Computed values

- trigonal ZnNiTe2 (P-3m1): r2SCAN density of electronic states g(E) within roughly 0.2 eV on either side of the Fermi level 0.585 states/eV per atom, average band velocity magnitude at E_F 5.995 10⁵ m/s
- Hf3Ge2 (P4/mbm), (100) surface, 3.6 Å film: PBEsol density of electronic states g(E) within roughly 0.2 eV on either side of the Fermi level 1.398 states/eV per atom
- trigonal PbSi5(11-20) surface (P3m1), 6.0 Å film: PBEsol density of electronic states g(E) within roughly 0.2 eV on either side of the Fermi level 0.390 states/eV per atom
- orthorhombic VOTe(100) surface (Cmmm), 12.8 Å film: PBE density of electronic states g(E) within roughly 0.2 eV on either side of the Fermi level 0.591 states/eV per atom, spin polarization near the Fermi level 79.98 %, largest local magnetic moment (spin contribution) 1.543 Bohr magnetons
- tetragonal RuNiAgAl2 (I4mm): PBEsol density of electronic states g(E) within roughly 0.2 eV on either side of the Fermi level 0.382 states/eV per atom, G_VRH 82.83 GPa, polycrystalline Young's modulus (Hill) 213.0 GPa, C11 264.7 GPa, C12 121.6 GPa, C13 126.4 GPa
- LiZn, (111)-oriented film, about 11 Å thick: LDA density of electronic states g(E) within roughly 0.2 eV on either side of the Fermi level 0.373 states/eV per atom
- orthorhombic BaSn (Cmcm): MS2 density of electronic states g(E) within roughly 0.2 eV on either side of the Fermi level 0.367 states/eV per atom, average band velocity magnitude at E_F 3.479 10⁵ m/s
- PtPdNi2Si2 (P3m1), (11-20) surface, 5.8 Å film: LDA density of electronic states g(E) within roughly 0.2 eV on either side of the Fermi level 0.528 states/eV per atom